First-principles data

Q: What does r²SCAN+D3(BJ) give for C2N4O4Se3 in C2/c, monoclinic?
A: The ρ_calc is 3.049 g/cc, the mean nearest-neighbor separation is 1.442 Å, the cell length a is 13.99 Å, the unit-cell edge length b is 8.680 Å, the c-axis length is 8.629 Å and the cell angle beta (conventional cell) is 127.6 °.

Q: What does r2SCAN meta-GGA give for Ge2Si4Ta3 in C2, monoclinic?
A: The ρ_calc is 9.873 g/cc, the mean nearest-neighbor separation is 2.581 Å, the cell length a is 4.845 Å, the unit-cell edge length b is 8.394 Å, the c-axis length is 6.620 Å and the cell angle beta (conventional cell) is 90.09 °.

Task: estimate the DFT (PBEsol) result for FeRu2Rh in I-4m2 (remark: not the ground state).
Answer: ρ_calc 11.67 g/cc, mean nearest-neighbor separation 2.622 Å, cell length a 3.708 Å, c-axis length 7.471 Å and average nearest-neighbor distance at the 12-coordinate Ru site 2.628 Å

Task: estimate the r2SCAN meta-GGA result for Cr3Hf2Si in P63/mmc, hexagonal.
Answer: ρ_calc 10.25 g/cc, mean nearest-neighbor separation 2.584 Å, cell length a 4.955 Å, c-axis length 8.242 Å and average nearest-neighbor distance at the 16-coordinate Hf site 2.951 Å